DFT results

We ran r2SCAN on Ba2ZnCd3Ge4 (space group C222) and found that its heat of formation is -0.42 eV/atom.
When ZnInF<sub>6</sub> (space group R-3) is calculated with PET-MAD-S 1.6 (machine-learned potential), the elastic stiffness coefficient c<sub>44</sub> is 37.37 GPa, the Poisson's ratio (Voigt–Reuss–Hill average) is 0.164, the isotropic aggregate V<sub>P</sub> is 3.567 km/s, the v<sub>t</sub> (polycrystal) is 2.261 km/s and the elastic Debye temperature θ<sub>D</sub> is 315.8 K.
We ran DD-PBE0 on K<sub>3</sub>NaCl<sub>4</sub> (space group Cmmm) and found that its calculated E<sub>g</sub>^dir is 8.688 eV.
We ran r2SCAN on K2PbHfTe4 (space group P2/m) and found that its mean Hf-site bond distance (CN = 6) is 2.947 Å.
We ran r2SCAN+D3(BJ) on Pt<sub>3</sub>SeS<sub>3</sub>Te<sub>2</sub> (space group P3m1) (-1.2% biaxial strain in the (0001) plane) and found that its lowest zone-centre optic mode frequency (negative when imaginary) is 26.90 1/cm.
We ran PBEsol on Zr<sub>3</sub>Ir<sub>2</sub>NiZnAl<sub>2</sub> (space group Amm2) and found that its heat of formation is -0.76 eV/atom.
When BAl2N3 (space group Cmc21) is calculated with r2SCAN (remark: without LO-TO splitting), the maximum zone-center phonon frequency (no LO-TO splitting) is 910 1/cm.
We ran SevenNet-0 (machine-learned potential) on CdPb<sub>3</sub>Ga<sub>4</sub>O<sub>10</sub> (space group P1) and found that its G<sub>VRH</sub> is 14.03 GPa, its modulus of elasticity (Hill average) is 36.41 GPa, its Poisson's ratio (Voigt–Reuss–Hill average) is 0.298, its isotropic aggregate V<sub>P</sub> is 2.728 km/s, its v<sub>t</sub> (polycrystal) is 1.464 km/s and its elastic Debye temperature θ<sub>D</sub> is 191.1 K.